## MgCoAs (Pnma, No. 62), (110) surface plane, 5.0 Å film
PBEsol+SOC results
magnetic moment: 0.39 Bohr magnetons per atom

## ZrWN2 (P-6, No. 174), substitutional hafnium impurity at the zirconium site (3-fold site), 11.1% Hf
r2SCAN results
cell length a: 5.269 Å
unit-cell edge length c: 5.862 Å
average distance from the dopant site to its 3 nearest neighbors: 2.105 Å
relative variation of the volume per atom: -0.182 %

## K3OBr (P4/mbm, No. 127), neutral potassium vacancy (10-fold site), 30-atom cell, from the pure elements
PBEsol results
E_form: 1.83 eV

## HfCu4Zn4 (I4/mmm, No. 139)
rev-vdW-DF2 results
remark: doubtful: it includes the strain energy of another functional's geometry
heat of formation: -0.09 eV/atom

## Cs2BiF6 (Fm-3m, No. 225)
mBEEF results
remark: doubtful: it includes the strain energy of another functional's geometry
heat of formation: -2.59 eV/atom

## LaZnIn (P63mc, No. 186), substitutional mercury impurity at the indium site, 1 in 8
PBEsol results
substitution energy E_sub: 0.23 eV

## Nb5Se4 (I4/m, No. 87), substitutional molybdenum impurity at the niobium site (7-fold site), 1 in 15
LDA results
near-Fermi-level density of states (DOS, window half-width ≈ 0.4 eV): 0.598 states/eV per atom

## Au6AgIn2 (P42/mnm, No. 136)
vdW-DF-cx results
remark: doubtful: it includes the strain energy of another functional's geometry
heat of formation: -0.12 eV/atom